{"formula": "outward diffusion of P at the stepped Ru(10-15) surface", "case": "1.0 P atoms/nm², from its most stable site 2.15 to 4.3 Å deep to that on the surface", "xc": "RPBE on rescaled rev-vdW-DF2 geometries", "remark": "not checked against measurements; metastable, as a structure with a displaced host atom lies over 1 eV lower; a lower route may have been missed; not the effective barrier, as the route passes a lower minimum that would trap the atom", "E_TS − E_IS without zero-point energy [eV]": 0.02}
{"formula": "indiffusion of atomic oxygen at the aluminum/cobalt-terminated CoAl(110) surface", "case": "the most weakly bound atom of an adsorbed layer of 10.3 O atoms/nm² (7 per cell), with the others left on the surface, from its most stable site up to 2.15 Å deep to that 2.15 to 4.3 Å deep", "xc": "BEEF-vdW on rescaled rev-vdW-DF2 geometries", "remark": "not checked against measurements; metastable, as a structure with another adatom moved lies lower; not the effective barrier, as the route passes a lower minimum that would trap the atom", "E_TS − E_IS without zero-point energy [eV]": 1.35}
{"formula": "inward diffusion of N at the Al-terminated Al3Ti(110) surface", "case": "the most weakly bound atom of an adsorbed layer of 10.0 N atoms/nm² (7 per cell), with the others left on the surface, from its most stable site on the surface to that up to 2.15 Å deep", "xc": "r²SCAN+rVV10 on rescaled rev-vdW-DF2 geometries", "remark": "not checked against measurements; the layer reconstructs the surface, and other reconstructions may be lower; metastable, as a structure with a displaced host atom lies over 1 eV lower; the highest saddle may be that of a move along the surface; the saddle leads to a state with a displaced host atom; not the effective barrier, as the route passes a lower minimum that would trap the atom", "E_TS − E_IS without zero-point energy [eV]": 0.32}
{"formula": "indiffusion of atomic oxygen at the aluminum/nickel-terminated NiAl(110) surface", "case": "the most weakly bound atom of an adsorbed layer of 5.7 O atoms/nm² (4 per cell), with the others left on the surface, from its most stable site up to 2.15 Å deep to that 2.15 to 4.3 Å deep", "xc": "rev-vdW-DF2", "remark": "not checked against measurements; not the effective barrier, as the route passes a lower minimum that would trap the atom", "E_TS − E_IS without zero-point energy [eV]": 1.05}
{"formula": "F migration (inward) at TaSi₂(101̄2) (Si termination)", "case": "the most weakly bound atom of an adsorbed layer of 4.9 F atoms/nm² (5 per cell), with the others left on the surface, from its most stable site up to 2.15 Å deep to that 2.15 to 4.3 Å deep", "xc": "RPBE on rescaled rev-vdW-DF2 geometries", "remark": "not checked against measurements; a host atom moved far off its site; a lower route may have been missed; the saddle leads to a state with a displaced host atom; not the effective barrier, as the route passes a lower minimum that would trap the atom", "E_TS − E_IS without zero-point energy [eV]": 1.04}
{"formula": "out-diffusion of hydrogen at the stepped (211) surface of iridium", "case": "the most weakly bound atom of an adsorbed layer of 15.1 H atoms/nm² (11 per cell), with the others left on the surface, from its most stable site 2.15 to 4.3 Å deep to that up to 2.15 Å deep", "xc": "RPBE on rescaled rev-vdW-DF2 geometries", "remark": "not checked against measurements; not the effective barrier, as the route passes a lower minimum that would trap the atom", "E_TS − E_IS without zero-point energy [eV]": 0.20}
{"formula": "out-diffusion of sulfur at the stepped (211) surface of rhodium", "case": "1.4 S atoms/nm², from its most stable site 2.15 to 4.3 Å deep to that up to 2.15 Å deep", "xc": "RPBE on rescaled rev-vdW-DF2 geometries", "remark": "not checked against measurements; metastable, as a structure with a displaced host atom lies lower; the saddle leads to a state with a displaced host atom; not the effective barrier, as the route passes a lower minimum that would trap the atom", "E_TS − E_IS without zero-point energy [eV]": 0.35}
{"formula": "outdiffusion of atomic phosphorus at the nickel/silicon-terminated NiSi(111) surface", "case": "axes b < a < c, 1.3 P atoms/nm², from its most stable site up to 2.15 Å deep to that on the surface", "xc": "rev-vdW-DF2", "remark": "not checked against measurements; metastable, as a structure with a displaced host atom lies over 1 eV lower; the saddle leads to a state with a displaced host atom; not the effective barrier, as the route passes a lower minimum that would trap the atom", "E_TS − E_IS without zero-point energy [eV]": 0.03}
{"formula": "outward diffusion of Cl at the Si-terminated C49-TiSi2(021) surface", "case": "axes a < c < b, 1.2 Cl atoms/nm², from its most stable site 2.37 to 4.73 Å deep to that up to 2.37 Å deep", "xc": "RPBE on rescaled rev-vdW-DF2 geometries", "remark": "not checked against measurements; the real surface would probably be partly covered by its own adatoms; metastable, as a structure with a displaced host atom lies over 1 eV lower; the saddle leads to a state with a displaced host atom; not the effective barrier, as the route passes a lower minimum that would trap the atom", "E_TS − E_IS without zero-point energy [eV]": 0.69}
{"formula": "outward N diffusion at Mo(100)", "case": "the most weakly bound atom of an adsorbed layer of 10.1 N atoms/nm² (8 per cell), with the others left on the surface, from its most stable site 2.15 to 4.3 Å deep to that up to 2.15 Å deep", "xc": "rev-vdW-DF2", "remark": "not checked against measurements; not the effective barrier, as the route passes a lower minimum that would trap the atom", "E_TS − E_IS without zero-point energy [eV]": 1.11}
{"formula": "outward diffusion of N at the Al/Rh-terminated RhAl(110) surface", "case": "1.3 N atoms/nm², from its most stable site 2.15 to 4.3 Å deep to that up to 2.15 Å deep", "xc": "RPBE on rescaled rev-vdW-DF2 geometries", "remark": "not checked against measurements; not the effective barrier, as the route passes a lower minimum that would trap the atom", "E_TS − E_IS without zero-point energy [eV]": 0.29}
{"formula": "in-diffusion of B at ferromagnetic Ni(100)", "case": "1.8 B atoms/nm², from its most stable site up to 2.15 Å deep to that 2.15 to 4.3 Å deep", "xc": "rev-vdW-DF2", "remark": "not checked against measurements; a host atom moved far off its site; a whole plane shifted sideways, so it may depend on the slab's size; the saddle leads to a state with a displaced host atom; not the effective barrier, as the route passes a lower minimum that would trap the atom", "E_TS − E_IS without zero-point energy [eV]": 1.40}